compound & space group & case & functional & result \\
\hline
Y₂Ni₂Sn & P4/mbm & - & r2SCAN meta-GGA & DOS within ~0.2 eV of EF 0.574 states/eV per atom \\
Pd₅Ni₇ & - & (100)-oriented slab, ~12 Å thick ({10-12} of the parent hexagonal lattice), outermost Pd replaced by Pt & HSE06 hybrid DFT & net spin moment 0.7 μB/atom \\
Hg₃Zn₃S₄Te₂ & Cm & - & r2SCAN meta-GGA & cell volume per atom 26 Å³ per atom \\
La₂ZnO₄ & P1̄ & As-for-O substitution (site 4 of 4), site fraction 1/16 & GGA-PBEsol & substitution energy 4.4 eV \\